When Nb-site Ag in ferroelectric LiNbO3 in R3c, no. 161 is calculated with r2SCAN (remark: this charge state isn't settled), the QTAIM charge of the Ag atom with the defect in the -2 charge state is 1.31 e.
When Ga-site Ag in luzonite Ga0.75Al0.25As (ordered phase of the alloy) is calculated with r2SCAN, the QTAIM charge of the Ag atom with the defect in the -1 charge state is 0.09 e and the QTAIM charge of the Ag atom with the defect in the -2 charge state is 0.05 e.
When Ti-site Ag in tetragonal perovskite BaTiO3 is calculated with r2SCAN (remark: the perfect host is probably unstable at 0 K), the QTAIM charge of the Ag atom with the defect in the +1 charge state is 1.51 e, the QTAIM charge of the Ag atom with the defect in the 0 charge state is 1.37 e, the QTAIM charge of the Ag atom with the defect in the -2 charge state is 1.03 e and the QTAIM charge of the Ag atom with the defect in the -3 charge state is 0.70 e.
When interstitial Ag in Cu2O in Pn-3m is calculated with r2SCAN, the QTAIM charge of the Ag atom with the defect in the +1 charge state is 0.19 e.